First-principles data

| Crystal | Space group | Functional | Volume [Å³ per atom] |
|---|---|---|---|
| PdAu3Be4 | R3 | r²SCAN | 13 |
| ThMgAsN | R-3m | r²SCAN | 21 |
| AlTiTaO6 | P42nm | r²SCAN | 10 |
| Ti2TaRe | Fm-3m | GGA-PBEsol | 16 |